Calculated properties

Within mTASK, Ir3La8(0001) (space group R-3, No. 148) (8.1 Å thin film) is found to have a work function of 1.32 eV.
GaRh4Ir2Mo (space group P4/mmm, No. 123) was studied in PET-MAD-S 1.6 (machine-learned potential), where its energy of formation equals -0.31 eV per atom.
Lanthanum incorporated on the yttrium sublattice (LaY) in Al2Ni6Y3 (space group Im-3m, No. 229) (substituted fraction x = 1/12) was studied in GAM (remark: doubtful: it includes the strain energy of another functional's geometry), where its substitution energy equals 0.43 eV.
A film, in (0001) orientation, of Hg3Eu (about 8 Å thick, with lanthanum in place of the outermost europium) was studied in HSE06, where its computed band gap equals 0.00 eV.
A neutral tantalum vacancy (VTa) in AuPd9Ta2 (space group P4/mmm, No. 123) (24-atom supercell) was studied in PBEsol, where its density of states within about 0.4 eV of the Fermi level equals 0.746 states/eV per atom.
Cu3Co(010) (space group C2/m, No. 12) (7.4 Å thin film) was studied in HISS (remark: doubtful: it includes the strain energy of another functional's geometry), where its surface energy equals 1.03 J/m².
Within r²SCAN, a neutral molybdenum-on-iron antisite (MoFe) in FeMoO4 (iron(II) molybdate) (space group F-43m, No. 216) (24-atom cell, chemical potentials of the pure elements) is found to have a defect formation energy of 1.62 eV.
The (101) surface of Ta4PtNi (space group P4/mcc) (3.9 Å film) was studied in BEEF-vdW, where its density of states within about 0.2 eV of the Fermi level equals 1.191 states/eV per atom.
A neutral Y-on-Cu antisite in CaYCu2Ge2 (space group P-3m1) (24-atom cell, from the pure elements) was studied in HSE06 (remark: doubtful: it includes the strain energy of another functional's geometry), where its defect formation energy equals 0.85 eV.
Within HSE06, magnesium incorporated on the silicon sublattice (MgSi) (site 2 of 4) in SiO2 (silica) (space group P1, No. 1) (substituted fraction x = 1/8) is found to have a computed widest gap near the Fermi level of 4.269 eV, a computed gap between filled and empty levels of 1.674 eV, a net spin moment of the cell of 2 μB and a largest spin moment on one atom of 0.672 μB. As measured, undoped SiO2 (quartz, P3121) has a band gap of 9.0 eV (approximate).
Within LDA, Pd3Ni3Co2 (space group P2/m, No. 10) is found to have a computed band gap of 0.00 eV.
Within r²SCAN, Ga3In2BAs6 (space group Pm, No. 6) is found to have an onset of strong absorption (10 per μm) of 1.899 eV, a reflectance at 589 nm of 38.36 %, a refractive index at 589 nm of 4.103, an extinction coefficient at 589 nm of 0.766, a refractive index at 193 nm of 1.359 and an extinction coefficient at 193 nm of 2.607.